compound & system & method & remark & ¹¹⁵In nuclear quadrupole coupling constant (C_Q) [MHz] \\
\hline
a-InGaZnO$_{4}$ & In atom (bonded to 5 O; to 6 O without the defect; 2.38 Å from the defect) at an O vacancy (charge 0; the missing O was bonded to 1 In, 1 Ga and 2 Zn; nearest metals Ga at 1.7 Å, Zn at 1.8 Å, Zn at 2.3 Å, In at 2.4 Å and Zn at 3.2 Å) & LAK on r2SCAN geometries & such values missed their lab check, which had only other elements; a learned potential made the glass & -285 \\